DFT results

sX-LDA gives orthorhombic Mg₅SSe₄ (Immm, orthorhombic) a computed smallest direct gap of 2.125 eV.

HSE06 hybrid DFT predicts that the (10-10) surface of PbSnSSe (R-3m) (3.6 Å film) has a computed smallest direct gap of 1.463 eV.